{"formula": "amorphous TiO₂ at 4.1 OH·nm⁻² bearing the O-Ru(C₆H₆)(chd·H)* species left when Ru(C₆H₆)(chd) reacts with O-H* and the H goes onto the chd ring", "case": "reaction Ru(C6H6)(chd·H)* + H2 → RuH(C6H6)(chd·H)* + H* (with that H on an atom that held the fragment), surface cell area 1.46 nm², p = 10 Pa", "xc": "transition-state theory on rev-vdW-DF2//r²SCAN+rVV10", "remark": "not checked against measurements; a by-product's leaving isn't counted; a lower path may exist; a product has no bond to the surface, and might desorb; one patch of a glass that a learned potential made; other bonds change too; the product can fall back, so it assumes a further step that takes 1 s; with estimated vibrations", "log10 of net reaction events per site per second at 150 °C, disregarding competing reactions": -9.6, "log10 of net reaction events per site per second at 250 °C, disregarding competing reactions": -9.5, "log10 of net reaction events per site per second at 350 °C, disregarding competing reactions": -9.4, "log10 of net reaction events per site per second at 450 °C, disregarding competing reactions": -9.4}
{"formula": "bare TiN(100)", "case": "reaction RuO4 → RuO3* + O* at a full inhibitor layer of hexanethiol (bound by HexSH → C6H13S* + ½ H2; 5.6 per nm²), 1.78 nm² cell", "xc": "r²SCAN+rVV10", "remark": "its electronic state is in doubt; other bonds change too; the inhibitors move aside, over an unknown barrier", "transition-state Bader charge of the reacting Ti atom [e]": 2.04, "transition-state Bader charge of the reacting Ru atom [e]": 1.69, "transition-state Bader charge of the reacting O atom [e]": -0.97}
{"formula": "clean distorted cubic-phase TaN(100)", "case": "reaction MoO2Cl2 → MoO2Cl* + Cl* at a full inhibitor layer of pyridine (bound by pyridine → C5H4N* + ½ H2; 5.2 per nm²), less one molecule per cell,, supercell area of 1.54 nm²", "xc": "optB88-vdW//r²SCAN+rVV10", "remark": "not checked against measurements; a lower path may exist; from a constrained structure, not a true saddle; its electronic state is in doubt; the ideal slab's distortion is peculiar to this cell; the top may be a constrained point on the way into the layer", "ETS relative to the separated reactants [eV]": -1.10, "shift of the transition-state energy by the inhibitor, inhibited less uninhibited surface, each at its best site [eV]": 3.98}
{"formula": "amorphous Al₂O₃ surface bearing 7.2 OH groups per nm²", "case": "reaction O-H* + MoO2(acac)2 → O-MoO2(acac)* + Hacac (MoO2(acac)2 = bis(acetylacetonato)dioxomolybdenum) at a full inhibitor layer of acetylacetone (enol) (bound by Hacac + OH* → C5H7O2* + H2O; 3.6 per nm²), supercell area of 1.11 nm²", "xc": "optB88-vdW//r²SCAN+rVV10", "remark": "not checked against measurements; one patch of a glass that a learned potential made; the slab has a lower form", "ETS relative to the separated reactants [eV]": 1.32, "adsorbed-product state energy with respect to the isolated reactants [eV]": -0.35, "overall energy change of reaction from isolated reactants to isolated products [eV]": 0.04}
{"formula": "Ru(0001), with a quarter layer of O in hcp hollows (2×2)", "case": "full inhibitor layer of butanethiol (bound by BuSH → C4H9S* + ½ H2), 1.76 nm² cell, 5.7 molecules per nm²", "xc": "r²SCAN+rVV10", "remark": "this method missed its lab check on layers' densities and losses", "mean energy of reaction per molecule [eV]": -1.78}
{"formula": "amorphous InGaZnO₄ surface bearing 6.9 OH groups per nm²", "case": "reaction O-H* + HfCp(NMe2)3 → O-Hf(NMe2)3* + CpH (HfCp(NMe2)3 = (cyclopentadienyl)tris(dimethylamido)hafnium), supercell area of 1.16 nm²", "xc": "r²SCAN+rVV10", "remark": "not checked against measurements; one patch of a glass that a learned potential made; the slab has a lower form", "adsorbed-product state energy with respect to the isolated reactants [eV]": -2.22, "overall energy change of reaction from isolated reactants to isolated products [eV]": -1.87, "ΔE, separated reactants → separated products, annealed surface [eV]": -2.18, "desorption energy of the gaseous by-product [eV]": 0.35}
{"formula": "methyl-terminated amorphous SiO₂ with residual OH (2.8 Si-CH₃ and 1.4 OH per nm²), a model of SiOCH", "case": "reaction Ru(tmm)(CO)3 → Ru(tmm)(CO)2* + CO (Ru(tmm)(CO)3 = tricarbonyl(trimethylenemethane)ruthenium) at a full inhibitor layer of 1,3-diisopropylimidazol-2-ylidene (bound by IiPr + H* → C9H17N2*; 0.7 per nm²), supercell area of 1.45 nm²", "xc": "rev-vdW-DF2//r²SCAN+rVV10", "remark": "not checked against measurements; from a constrained structure, not a true saddle; one patch of a glass that a learned potential made; the slab may have a lower form", "ETS relative to the separated reactants [eV]": 2.14, "activation energy from the adsorbed state [eV]": 2.65, "shift of the transition-state energy by the inhibitor, inhibited less uninhibited surface, each at its best site [eV]": 0.93}
{"formula": "amorphous HfO₂ surface bearing 6.7 OH groups per nm²", "case": "HfCl4 adsorbed on a full inhibitor layer of phenylphosphonic acid (bound by PhPO3H2 + OH* → PC6H5O3* + H* + H2O; 3.3 per nm²), supercell area of 1.19 nm²", "xc": "transition-state theory on HSE06-D3(BJ)//r²SCAN+rVV10", "remark": "not checked against measurements; it binds more strongly between the inhibitors; one patch of a glass that a learned potential made; rates may be too high at low temperature; with estimated vibrations", "Arrhenius activation energy Ea,des for desorption of the intact molecule, T = 250 °C [eV]": 1.22, "150 °C rate constant for desorption as the intact molecule, as log10(k/s⁻¹)": 4.2, "250 °C rate constant for desorption as the intact molecule, as log10(k/s⁻¹)": 7.0, "350 °C rate constant for desorption as the intact molecule, as log10(k/s⁻¹)": 8.9}
{"formula": "clean (001) surface of C54-TiSi₂", "case": "reaction Hf(MeCp)2Me2 → Hf(MeCp)2Me* + Me* (Hf(MeCp)2Me2 = dimethylbis(methylcyclopentadienyl)hafnium), surface cell area 1.57 nm², p = 10 Pa", "xc": "transition-state theory on r²SCAN+rVV10", "remark": "this method missed its lab check on sticking probabilities; other bonds change too; the saddle may be that of another motion; the slab has a lower form", "log kb (base 10, backward reaction, s⁻¹) at 250 °C": 3.9}
{"formula": "bare W(110)", "case": "tricarbonyl(cycloheptatriene)molybdenum adsorbed on a full inhibitor layer of pyridine (bound by pyridine → C5H4N* + ½ H2; 4.7 per nm²), less one molecule per cell,, 1.48 nm² cell", "xc": "r²SCAN+rVV10", "remark": "not checked against measurements", "non-dissociative adsorption energy (negative if bound) [eV]": -1.15}
{"formula": "disordered RuO₂ on Ru(0001) with an OH density of 3.8 nm⁻² (ruthenium native-oxide model)", "case": "bis(ethylcyclopentadienyl)ruthenium adsorbed on a full inhibitor layer of acetylacetone (enol) (bound by Hacac + OH* → C5H7O2* + H2O; 2.5 per nm²), supercell area of 1.57 nm²", "xc": "r²SCAN+rVV10", "remark": "one patch of a glass that a learned potential made", "d_min(H_molecule–O_surface) [Å]": 2.35, "z(Ru, precursor) − z(top heavy atom, undisturbed layer) [Å]": -0.5, "adsorbate net charge from Bader analysis [e]": 0.08}
{"formula": "bare NiSi(010) surface, indexed in Pnma with b as the shortest axis", "case": "tetrakis(dimethylamido)hafnium adsorbed on a full inhibitor layer of aniline (bound by aniline → C6H6N* + H*; 2.7 per nm²), supercell area of 1.13 nm²", "xc": "rev-vdW-DF2//r²SCAN+rVV10", "remark": "not checked against measurements; the slab has a lower form", "non-dissociative adsorption energy (negative if bound) [eV]": -0.93}
{"formula": "β-Si₃N₄(0001) terminated with 6.0 Cl/nm² and 6.0 NH/nm²", "case": "reaction MoCl5 → MoCl4(Cl)* + Cl* (in which the surface's Si-Cl bond parts, with what it took from the surface in brackets), supercell area of 1.50 nm²", "xc": "HSE06-D3(BJ)//r²SCAN+rVV10", "remark": "not checked against measurements", "adsorbed-product state energy with respect to the isolated reactants [eV]": -0.49}
{"formula": "bare Cu(110)", "case": "reaction [C6H6N]* + MoCl5 → Cl* + [C6H6N]MoCl4* at a full inhibitor layer of aniline (bound by aniline → C6H6N* + ½ H2; 3.7 per nm²), 1.08 nm² cell, gas at 10 Pa", "xc": "transition-state theory on r²SCAN+rVV10", "remark": "not checked against measurements; a lower path may exist; an unconfirmed saddle; each molecule is taken to wait as the bound ion; the adsorbed precursor is ionized, so this holds only at about one per cell; the product can fall back, so it assumes a further step that takes 1 s; with estimated vibrations", "log10 of net reaction events per site per second at 250 °C, disregarding competing reactions": -0.5, "log10 of net reaction events per site per second at 400 °C, disregarding competing reactions": -2.8, "log10 of net reaction events per site per second at 550 °C, disregarding competing reactions": -4.9}
{"formula": "hydroxylated wurtzite ZnO(0001) (5.6 bridging OH/nm²)", "case": "reaction Ru(EtCp)2 → Ru(EtCp)* + EtCp* (Ru(EtCp)2 = bis(ethylcyclopentadienyl)ruthenium), supercell area of 1.08 nm²", "xc": "HSE06-D3(BJ)//r²SCAN+rVV10", "remark": "r2SCAN+rVV10 missed its lab check on barriers; crowded by its periodic images; the polar slab has an unscreened field; the saddle covers only part of the step", "activation energy from the adsorbed state [eV]": 1.70, "ETS relative to the separated reactants [eV]": 0.54}
{"formula": "hydroxylated rutile SnO2(110), with 4.7 terminal OH and 4.7 bridging OH per nm²", "case": "reaction O-H* + Ru(dmbd)(CO)3 → O-Ru(CO)3(dmbd·H)* (Ru(dmbd)(CO)3 = tricarbonyl(2,3-dimethylbutadiene)ruthenium), 1.29 nm² cell", "xc": "r²SCAN+rVV10", "remark": "not checked against measurements; other bonds change too; sensitive to the slab's thickness", "adsorbed-product state energy with respect to the isolated reactants [eV]": -0.42}